Within PBE0@PBE, a sheet of CdPbO2 (P4mm) (1 layer) (remark: doubtful) is found to have an E_vac − E_CBM of 2.0 eV.

Within PET-MAD-S 1.6 (machine-learned potential), In2PSb (Cm) is found to have an E_form of -0.3 eV/atom.

Within DFT-LDA, the (010) facet of InAl₂GaAs₃Sb (Cm) (slab thickness = 6.2 Å) is found to have an E_vac − E_CBM of 4.8 eV.

In experiments on Cr2GaC (P63/mmc), a = 2.88, c = 12.61 Å (MAX phase) and the density is 6.81 g/cm³ (theoretical density from lattice parameters). Within GGA-PBEsol, Cr₂GaC MAX phase is found to have an a-axis length of 2.831 angstrom, a c of 12.38 angstrom, a calculated density of 7.177 g/cc, an average nearest-neighbor distance of 2.112 angstrom and a shortest interatomic distance of 1.944 angstrom.

Within PET-MAD-S 1.6 (machine-learned potential), the Ba-In compound BaIn₄ (I4/mmm) is found to have an E_form of -0.5 eV/atom.

Within PBE0@PBE, the (100) facet of Ba₄In₂S₅Te₂ (P4/mbm) (slab thickness = 4.2 Å) is found to have an IP of 5.5 eV.

Within HSE, the (112̄0) facet of strontium aluminum tin hydride SrAlSnH (P3m1) (slab thickness = 4.5 Å) is found to have an IP of 3.9 eV.

The (101̄0) facet of hafnium niobium aluminum carbide HfNbAlC (P3̄m1) (slab thickness = 5.5 Å) was studied in GGA-PBE, where its average nearest-neighbor distance equals 2.318 angstrom, its extent of the slab's atomic coordinates along the surface normal equals 5.588 angstrom and its shortest interatomic distance equals 2.127 angstrom.

Within r²SCAN, the (010) facet of GeSiO₄ (P2₁2₁2) (slab thickness = 9.4 Å) is found to have a calculated direct band gap of 3.703 eV.

The (100) facet of orthorhombic RhGe (slab thickness = 5.7 Å) was studied in GGA-PBEsol, where its average nearest-neighbor distance equals 2.427 angstrom, its extent of the slab's atomic coordinates along the surface normal equals 4.837 angstrom and its shortest interatomic distance equals 2.417 angstrom.

When Al (phase not stated) is measured, the work function is 4.28 eV (polycrystal or average over low-index faces). The (101̄1) facet of Al (R3̄m) (slab thickness = 5.8 Å) was studied in GGA-PBEsol, where its workfunction equals 4.4 eV.

Within GGA-PBEsol, the (110) facet of rock salt ScN (slab thickness = 11.1 Å) is found to have an E_surf of 3.0 J m-2.

When PbTe (Fm-3m) is measured, the electron affinity is 4.7 eV. Within r²SCAN, the (001) facet of altaite (PbTe) (slab thickness = 12.9 Å) is found to have an E_vac − E_CBM of 3.3 eV.

In the lab, bulk PtSn (B8_1, P63/mmc) shows a band gap of 0 eV (a metal, no gap). Within GGA-PBEsol, the (101̄0) facet of NiAs-type PtSn (P6₃/mmc) (slab thickness = 7.1 Å) is found to have a calculated band gap of 0.0 eV.

Within r²SCAN, the tungsten molybdenum carbide WMo₄C₅ (Amm2) is found to have a DOS within ~0.2 eV of EF of 0.188 states/eV per atom.

Within GGA-PBEsol, a thin film exposing the (100) face of Ga₂Al₂P₃Cl₃ (thickness: approx. 10 Å, indexing: ordered cell) is found to have an E_vac − E_CBM of 4.2 eV.